orthorhombic chromium vanadate (Cmcm), Hf dopant on a vanadium site, doped with 25% hafnium | PBEsol | net spin magnetic moment per cell 11 μB | largest on-site spin moment 2.634 μB
beta-H₂CdO₂, Ag dopant on a Cd site, +1% biaxial strain in the (0001) plane (indexed on the ordered cell), 1 in 6 | PBE | net spin magnetic moment per cell 1 μB | largest on-site spin moment 0.451 μB
GaAl4Sb5 (Cm), neutral Al vacancy (site 1 of 4), 30-atom cell | PBE (remark: doubtful) | net spin magnetic moment per cell 0.940 μB | largest on-site spin moment 0.116 μB
CsI₃ (cesium triiodide) (Pnma), S dopant on an I site (4-fold site), 1 of 24 replaced | PBEsol | net spin magnetic moment per cell 1 μB | largest on-site spin moment 0.238 μB
AlN (aluminum nitride), C dopant on a N site, 1 of 18 replaced | PBEsol | net spin magnetic moment per cell 1 μB | largest on-site spin moment 0.328 μB
C (carbon), substitutional B in a sheet, in-plane strain εxx = εyy = +2%, 3.12% B | r2SCAN (remark: doubtful: the moment doesn't fit the electron count, so bands are partly filled on this k-mesh) | net spin magnetic moment per cell 0.556 μB | largest on-site spin moment 0.039 μB
La4MgOS6 (P63mc), Bi substituting for Mg, 1 in 4 | r2SCAN | net spin magnetic moment per cell 1 μB | largest on-site spin moment 0.171 μB
antifluorite rubidium sulfide (Fm3̄m), I dopant on a S site, doped with 25% iodine | LAK (remark: doubtful) | net spin magnetic moment per cell 0.000 μB | largest on-site spin moment 0.000 μB